First-principles data

CCSD(T)//ωB97X-D3(BJ) run on gas-phase dissociation B(allyl)Cl2 → B(allyl)Cl + Cl (remark: not checked against measurements) finished: bond dissociation energy at 0 K = 4.60 eV
PBE0-D3(BJ)//ωB97X-D3(BJ) run on gas-phase dissociation ZrCl3(OPh) → ZrCl2(OPh) + Cl (remark: not checked against measurements) finished: bond dissociation energy at 0 K = 4.94 eV
B2GP-PLYP-D3(BJ)//ωB97X-D3(BJ) run on gas-phase dissociation Mo(CO)(PMe3) → Mo(PMe3) + CO (remark: not checked against measurements; spin-contaminated; a ground state's spin is unsure) finished: bond dissociation energy at 0 K = 1.95 eV
PBE0-D3(BJ)//ωB97X-D3(BJ) run on cleavage of the Zr(NCO)3–NCO bond in gas-phase Zr(NCO)4 (remark: not checked against measurements) finished: bond dissociation energy at 0 K = 5.11 eV